Calculated properties

O interstitial near the o-Hf0.5Zr0.5O2(100)/a-SiO2 interface, distance to interface 2 = 1.0 Å, in a-SiO2, CN(O) = 1 at q = +2, CN(Hf) = 1 and CN(Si) = 1 at q = -2
functional: r2SCAN
remark: one site in one model; includes a wider rearrangement of the stack; the defect moves or rebonds away from this site; its depth differs with its charge; the same calculation in HSE06 missed its lab check
E(+2/-2) − Ev, orthorhombic Hf0.5Zr0.5O2: 1.53 eV